Q: What does r2SCAN give for an O atom (bonded to 1 In, 1 Ga and 1 Zn; 2.80 Å from the defect) at an O vacancy holding one H (charge -1; as H on metal; the missing O was bonded to 3 In and 1 Zn; nearest metals Zn at 1.5 Å, Zn at 1.7 Å, Zn at 1.8 Å, Zn at 2.4 Å and Zn at 3.2 Å) in InGaZnO₄ with an amorphous structure (remark: not checked against measurements; a learned potential made the glass; metals trap two of the electrons, and in HSE06 such forms are almost never as stable as charge +1; includes a lasting rearrangement of the glass; without the cell's charged background, about 0.2 eV higher per unit of positive charge; with the core hole its sign may differ)?
A: The initial-state O 1s binding-energy shift (relative to its element's mean in the defect-free film) is 0.04 eV and the initial-state O 1s binding-energy shift (relative to the same atom without the defect) is -0.01 eV.